r2SCAN+rVV10 gives a GaSe-type In₂SeTe homobilayer with Se-terminated inner faces and Te-terminated outer faces in AbbA CbbC stacking, In pairs in the middle of each layer (stacking listed bottom to top, anions in uppercase) (remark: not checked against measurements) a calculated VBM–CBM gap of 1.18 eV.